{"compound": "orthorhombic Y4CoCu3", "space_group": "Pmm2, no. 25", "system": "point defect Ni_Co, 1 in 4", "method": "HSE06", "density of states N(E) averaged over approximately EF ± 0.4 eV [states/eV per atom]": 0.577}
{"compound": "WMo3C4", "space_group": "Pmn21", "method": "mTASK", "density of states N(E) averaged over approximately EF ± 0.4 eV [states/eV per atom]": 0.182}
{"compound": "triclinic ZnIn4Ga5", "space_group": "P1, no. 1", "system": "point defect Ge_Ga (site 2 of 5), 1 in 15", "method": "r2SCAN", "density of states N(E) averaged over approximately EF ± 0.4 eV [states/eV per atom]": 0.375}
{"compound": "HfZrSn", "space_group": "P4/nmm", "method": "HSE06", "density of states N(E) averaged over approximately EF ± 0.4 eV [states/eV per atom]": 0.581}